DFT results

compound; symmetry; functional; result
monoclinic Ag₄SF₄; C2/m; r2SCAN; "mean atoms-in-molecules (AIM) basin volume for Ag 16.8 Å^3; mean atoms-in-molecules (AIM) basin volume for S 17.7 Å^3; mean atoms-in-molecules (AIM) basin volume for F 14.1 Å^3"
hexagonal CuH; P6₃mc; r2SCAN shifted to the HSE06 gap; "calculated excess of the optical onset over the energy gap 0.94 eV; energy at which direct absorption first reaches 10 per micrometre 2.63 eV; α_dir(589 nm) 0.00 per μm; ideal PCE at 0.5 μm absorber thickness (direct transitions only) 7.5 %"
cubic CoFeNb₆; Pm3̄; r2SCAN; largest sphere-integrated spin magnetic moment 2.51 μ_B
monoclinic Ba₆Sb₂I₃Br; C2/m; r2SCAN+rVV10; N(E_F) 0.40 per eV per atom